Q: What does hybrid DFT (HSE06) give for an N vacancy near the interface of Si3N4 on the polar faces of GaN (1.4-Å depth in GaN relative to interface 1, (0001) (Ga-polar) GaN face adjoining Si3N4, bonded to 4 Ga atoms) (remark: one site in one model; a metastable level; this method missed its lab check)?
A: The trap energy E_T − E_v in GaN band-edge reference, vertical transition +2 → +1 is 1.35 eV, the ionic relaxation energy in charge state +1 after a vertical transition from charge state +2 is 0.99 eV and the mass-weighted displacement ΔQ between charge states +2 and +1 is 3.6 amu^½ Å.

Q: What does hybrid DFT (HSE06) give for an N vacancy near the pseudomorphic Al0.25Ga0.75N/GaN(0001) interface (Al0.25Ga0.75N side of interface 1, which is the Ga-polar (0001) face of GaN, 6.0 Å in, 1 Al + 3 Ga nearest neighbours) (remark: one site in one model; one charge is only metastable; this method missed its lab check)?
A: The trap energy E_T − E_v in GaN band-edge reference, vertical transition -1 → 0 is 2.64 eV, the ionic relaxation energy in charge state 0 after a vertical transition from charge state -1 is 0.78 eV and the mass-weighted displacement ΔQ between charge states 0 and -1 is 2.9 amu^½ Å.

Task: estimate the hybrid DFT (HSE06) result for Al2O3/GaN(0001) interface with a nearby oxygen vacancy (1.1 Å from interface 1 into the amorphous Al2O3 layer, Ga-polar GaN(0001) in contact with a-Al2O3, site with 2 Al, 1 Ga nearest neighbours) (remark: one site in one model; a metastable level; includes a wider rearrangement of the stack; not converged with the cell's size; a lower structure may be missing; this method missed its lab check; includes rebonding).
Answer: trap energy E_T − E_v in GaN band-edge reference, vertical transition +2 → +1 3.56 eV, ionic relaxation energy in charge state +1 after a vertical transition from charge state +2 1.01 eV, trap energy E_T − E_v in GaN band-edge reference, vertical transition +1 → +2 1.10 eV, ionic relaxation energy in charge state +2 after a vertical transition from charge state +1 1.46 eV and mass-weighted displacement ΔQ between charge states +2 and +1 5.2 amu^½ Å

Q: What does hybrid DFT (HSE06) give for an O vacancy near the interface of SiO2 on the polar faces of GaN (4.8 Å from the N-face GaN (000-1) interface (interface 2) into the amorphous SiO2, bonded to 2 Si) (remark: one site in one model; a metastable level; a nearby site is lower; a lower state of another sort isn't counted; this method missed its lab check; includes rebonding)?
A: The trap energy E_T − E_v in GaN band-edge reference, vertical transition +1 → +2 is -0.11 eV, the ionic relaxation energy in charge state +2 after a vertical transition from charge state +1 is 1.56 eV and the mass-weighted displacement ΔQ between charge states +2 and +1 is 13.3 amu^½ Å.

Q: What does hybrid DFT (HSE06) give for an H interstitial near where pseudomorphic Al0.5Ga0.5N meets the (0001) face of GaN (within GaN at 5.3 Å from interface 1, formed by its Ga face (0001) and Al0.5Ga0.5N, bonding changes from 1 N at charge +1 to 3 Ga at charge -1) (remark: one site in one model; a metastable level; this method missed its lab check)?
A: The trap energy E_T − E_v in GaN band-edge reference, vertical transition 0 → -1 is 3.08 eV, the ionic relaxation energy in charge state -1 after a vertical transition from charge state 0 is 1.06 eV, the trap energy E_T − E_v in GaN band-edge reference, vertical transition -1 → 0 is 1.14 eV, the ionic relaxation energy in charge state 0 after a vertical transition from charge state -1 is 0.88 eV and the mass-weighted displacement ΔQ between charge states 0 and -1 is 2.2 amu^½ Å.

Task: estimate the hybrid DFT (HSE06) result for a N3≡Ga• dangling bond near the HfO2/GaN(0001) interface (Ga-face GaN(0001)/HfO2, interface no. 1, 0.7 Å on the GaN side) (remark: one site in one model; one charge is only metastable; this method failed its lab check on Si and SiC).
Answer: trap energy E_T − E_v in GaN band-edge reference, vertical transition 0 → -1 4.04 eV, ionic relaxation energy in charge state -1 after a vertical transition from charge state 0 0.75 eV, trap energy E_T − E_v in GaN band-edge reference, vertical transition -1 → 0 2.12 eV, ionic relaxation energy in charge state 0 after a vertical transition from charge state -1 1.17 eV and mass-weighted displacement ΔQ between charge states 0 and -1 3.9 amu^½ Å